Computed values

Crystal, Space group, System, Method, Result
CoO8Cl2, -, "bromine dopant on a chlorine site (BrCl) in a sheet, on 1 of 6 sublattice sites", DFT-r2SCAN, net spin moment of the cell 9 μB; largest spin moment on one atom 2.649 μB
ZrRuIrAl, F-43m, -, DFT-HSE06, theoretical widest gap near the Fermi level 0.707 eV; theoretical gap between filled and empty levels 0.707 eV
rhombohedral Ca2MnI6, R-3, "freestanding sheet, layer count 2", HISS, magnetic moment 0.6 μB per atom
orthorhombic Sn2Si2CGe3, Cmm2, "neutral vacant silicon site (VSi) (next to 1 C), 32-site supercell", DFT-r2SCAN, largest shift of a host atom 0.481 Å